La2Pd4Ge3As in P4mm / r²SCAN / E_form -0.93 eV per atom
trigonal BaMg2Sb2(0001)/tetragonal TlSe(100) heterostructure / r2SCAN+rVV10 with HSE06 band edges / valence band offset Ev(BaMg2Sb2) − Ev(TlSe) 0.531 eV / conduction band offset Ec(BaMg2Sb2) − Ec(TlSe) 1.17 eV
cubic Ag(110)/monoclinic Ca3WO6(10-1) junction, lattice match 2 / r2SCAN+rVV10 / minimum atom–atom distance between film and substrate 2.20 Å / interfacial dipole shift 0.458 eV
rhombohedral LaAlO3(0001)/hexagonal WS2(0001) junction / r2SCAN+rVV10 / ideal work of separation 0.365 J/m^2 / minimum atom–atom distance between film and substrate 2.93 Å / interfacial dipole shift -0.110 eV
tetragonal TaO2(100)/orthorhombic LaBO3(011) junction / r2SCAN+rVV10 / minimum atom–atom distance between film and substrate 2.63 Å / interfacial dipole shift 0.148 eV
ScGe/Ge(111) metal-semiconductor junction / r²SCAN / interface energy E_int 0.892 J/m^2
tetragonal HfO2(100)/cubic GaSb(110) heterostructure / r2SCAN+rVV10 with HSE06 band edges / valence band offset Ev(HfO2) − Ev(GaSb) -3.84 eV / conduction band offset Ec(HfO2) − Ec(GaSb) 1.85 eV
cubic BaNbO3(110)/hexagonal MnSb(10-10) junction / r2SCAN+rVV10 / minimum atom–atom distance between film and substrate 2.09 Å
Fm-3m PtSn2(110) on F-43m GaN(110) / r2SCAN+rVV10 / minimum atom–atom distance between film and substrate 2.31 Å / interfacial dipole shift 0.324 eV
Os(0001) on polar orthorhombic hafnia-type HfO2(100) / r2SCAN+rVV10 / metal–substrate distance 1.84 Å
Zn(0001) on BeAl2O4(100) / r2SCAN+rVV10 with HSE06 band edges / n-SBH 4.20 eV
hexagonal Al5C3N(0001)/orthorhombic Bi2MoO6(110) heterostructure / r2SCAN+rVV10 with HSE06 band edges / valence band offset Ev(Al5C3N) − Ev(Bi2MoO6) 1.99 eV / conduction band offset Ec(Al5C3N) − Ec(Bi2MoO6) 1.24 eV
monoclinic Ni3Sn4(20-1)/orthorhombic BaSi2O5(100) junction / r2SCAN+rVV10 / minimum atom–atom distance between film and substrate 2.30 Å / interfacial dipole shift 2.12 eV
P63/mmc Tc(0001) on R-3c LaAlO3(0001) / r2SCAN+rVV10 (remark: this method failed a lab check: work of separation) / ideal work of separation 1.07 J/m^2
cubic Sc3InN(100)/cubic BAs(110) junction / r2SCAN+rVV10 / minimum atom–atom distance between film and substrate 2.38 Å / interfacial dipole shift -1.79 eV
TiGe2 on Si(111) / r2SCAN with HSE06 band edges / n-SBH 0.333 eV / p-SBH 0.786 eV